First-principles data

* adsorbate-free monoclinic HfO2(-111), one impact of a neutral 25 eV F atom, at normal incidence, lateral offsets 0.80 Å from O (1.2 Å down from the top) and 1.59 Å from Hf (1.2 Å down from the top), surface at 0 K: RPBE on r2SCAN geometries (remark: not checked against measurements; one trajectory, not a mean) lasting energy change (of the relaxed slab holding the F and whatever left it, at rest, over the untouched slab and the free projectile) -1.19 eV
* α-quartz SiO2(0001) with a geminal silanol coverage of 9.7 nm⁻² after HF addition at 5.6 nm⁻², one impact of a neutral 50 eV Ar atom, normal incidence, aimed 0.1 Å from the highest Si atom, on a line passing 0.63 Å from O 3.1 Å above the top and 0.63 Å from H 2.6 Å above the top, slab at 0 K: PBEsol on r2SCAN geometries (remark: not checked against measurements; a longer run might end differently; one trajectory, not a mean) lasting energy change (of the relaxed slab and whatever left it, at rest, over the untouched slab and the free projectile) 2.18 eV